r²SCAN run on amorphous InGaZnO4, Zn atom (bonded to 4 O; 3.79 Å from the defect) at an O vacancy with one H 4.0 Å away (charge -1; as H on metal; the missing O was bonded to 1 In, 1 Ga and 1 Zn; the metals nearest to the vacant site are Ga at 1.4 Å, In at 1.7 Å, Zn at 2.2 Å, Zn at 3.3 Å and In at 3.5 Å) (remark: not checked against measurements; a learned potential made the glass; metals trap two of the electrons, and in HSE06 such forms are almost never as stable as charge +1; without the cell's charged background, about 0.2 eV higher per unit of positive charge; with the core hole its sign may differ) finished: initial-state zinc 1s core-electron binding energy minus its mean value in the film without defects = 0.03 eV, ΔEB(Zn 1s, initial state) with respect to the same site in the defect-free cell = 0.19 eV